[SCAN] magnesium beryllium cadmium selenide (MgBeCdSe3) in Cc (remark: doubtful: it includes the strain energy of another functional's geometry): mixing energy relative to Be2CdSe3 and Mg2CdSe3 in the Cc structure = 9.909 meV atom⁻¹